First-principles data

formula & space group & case & theory & remark & surface energy [J/m²] & measured \\
\hline
(110) V$_{2}$Pd$_{3}$ surface & #139 & 3.8 Å slab & HISS & doubtful: it includes the strain energy of another functional's geometry & 2.04 & - \\
(010) TiAu$_{9}$ surface & #12 & 4.0 Å slab & hybrid DFT (HSE06) & doubtful: it includes the strain energy of another functional's geometry & 1.01 & - \\
(010) antipolar orthorhombic ZrO$_{2}$ surface & - & 10.0 Å slab & rigid-ion Morse (force field) & - & 2.86 & ZrO2 (monoclinic, P21/c): mean surface energy = 1.9 J/m² (surface enthalpy, derived from calorimetric data) \\
(100) Au$_{2}$Cu$_{2}$SnBi surface & #107 & 6.3 Å slab & DFT (r2SCAN) & - & 0.78 & - \\
(10-10) CaMgPt$_{2}$Al$_{2}$ surface & #164 & 15.2 Å slab & DFT (r2SCAN) & - & 1.66 & - \\
(101) Ti$_{2}$V$_{2}$Mn surface & #139 & 11.8 Å slab & hybrid DFT (HSE06) & doubtful: it includes the strain energy of another functional's geometry & 2.78 & - \\
RuSb & Pnma & (010) surface, 9.5 Å film & DFT (PBEsol) & - & 1.72 & - \\
(110) Y$_{5}$PtZn$_{4}$ surface & #123 & 5.0 Å slab & r²SCAN+SOC & doubtful: it includes the strain energy of another functional's geometry & 1.19 & - \\
(110) TiHfNbC$_{3}$ surface & #107 & 4.5 Å slab & PET-OMAD-S (machine-learned potential) & - & 1.82 & - \\
La5NS4 & R-3m & (100) surface, 13.6 Å film & hybrid DFT (HSE06) & doubtful: it includes the strain energy of another functional's geometry & 1.14 & - \\
LiNbO2 & R3m & (11-20) surface, 5.8 Å film & HISS+SOC & doubtful: it includes the strain energy of another functional's geometry & 2.43 & - \\
CoGe2 & I4/mcm & (101) surface, 9.4 Å film & PET-OMat-S (machine-learned potential) & - & 0.94 & - \\
(10-10) Mg$_{2}$IrAl$_{3}$ surface & #194 & 4.5 Å slab & DFT (r2SCAN) & - & 1.09 & - \\
(010) CrMoAs$_{2}$ surface & #26 & 18.7 Å slab & DFT (r2SCAN) & - & 2.31 & - \\
(311) Ag surface & - & 4.9 Å slab & DFT (LDA) & doubtful: it includes the strain energy of another functional's geometry & 1.31 & Ag (Fm-3m): mean surface energy = 1.14 J/m² \\
(101) La$_{2}$Sb surface & #129 & 16.4 Å slab & HSE03 & doubtful: it includes the strain energy of another functional's geometry & 0.95 & - \\